Calculated properties

harmonic transition-state theory on r2SCAN+rVV10//rev-vdW-DF2 predicts that HCOOH* dissociating to CHOH* + O* on Ru(0001) at 1.9 chd/nm² (1.59 nm² cell, chd: 1,3-cyclohexadiene) (remark: the same calculation in rev-vdW-DF2 missed its lab check on clean surfaces' barriers; an adsorbed state may be short-lived) has a log10 of the reverse rate coefficient in s⁻¹ per surface site at 300 °C, for unit coverages of the reacting species of -0.1. harmonic transition-state theory on rev-vdW-DF2 gives the reaction BH2OC(CF3)(CHC(CF3)(O))* → BHOC(CF3)(CHC(CF3)(O))* + H* on Rh(100) (remark: this method missed its lab check on barriers) a log10 of the reverse rate coefficient in s⁻¹ per surface site at 300 °C, for unit coverages of the reacting species of 7.9 and a log10 of the reactive sticking coefficient at 300 °C of 0.0.